| crystal | case | theory | remark | base-10 logarithm of the equilibrium fractional coverage of the intact adsorbate at 250 °C, without reactions |
|---|---|---|---|---|
| pristine W(110) | tetrakis(dimethylamido)hafnium adsorbed on a full inhibitor layer of trimethylamine (bound by NMe3 → C3H8N* + ½ H2; 3.4 per nm²), less one molecule per cell,, 1.48 nm² surface unit cell, gas-phase pressure of 10 Pa | transition-state theory on optB88-vdW//r2SCAN+rVV10 | not checked against measurements; with estimated vibrations | -6.4 |